## Sc4IrAg2Zn [R-3m], at 8 GPa
r2SCAN meta-GGA results
DOS within ~0.2 eV of E_F: 0.616 states/eV per atom

## CsCl-type CuZr, +1.5% uniaxial strain along [111]
WC results
DOS within ~0.2 eV of E_F: 1.355 states/eV per atom
mean magnitude of the group velocity on the Fermi surface: 3.042 10⁵ m/s
strain energy: 1.667 meV atom⁻¹
axial stress under uniaxial loading (tensile positive): 1.950 GPa

## ZnTaNi2 [P4/mmm]
r²SCAN+rVV10 results
DOS within ~0.2 eV of E_F: 0.572 states/eV per atom
mean magnitude of the group velocity on the Fermi surface: 4.350 10⁵ m/s

## FeAlSi2 [Cmcm], +4.5% uniaxial strain along [001]
HSE06 hybrid DFT results
DOS within ~0.2 eV of E_F: 0.232 states/eV per atom